Simulation summary

| Compound | Space group | Case | Method | Result |
|---|---|---|---|---|
| GaAlN2 | R-3m | (11-20) surface, 8.8 Å film | rSCAN | theoretical band-gap energy 0.7 eV |
| Mo5W | P2/m | (100) surface, 5.4 Å thick film | MACE-MPA-0 (machine-learned potential) | surface formation energy 3.2 J/m^2 |
| NbWAl6 | P4/mmm | Zn substituting for Al (next to 8 Al and 4 W), 8.33% Zn | LAK | electronic DOS in a window of about ±0.4 eV centered on the Fermi energy 0.252 states/eV per atom |
| SiO2 | - | (10-10) film, about 7 Å thick, with S for the outermost O | revPBE | ionisation energy 6.4 eV |